According to SevenNet-0 (machine-learned potential), MnNiO₂ (Cmmm, #65) (under 8 GPa) has a volume of 10 A^3/atom.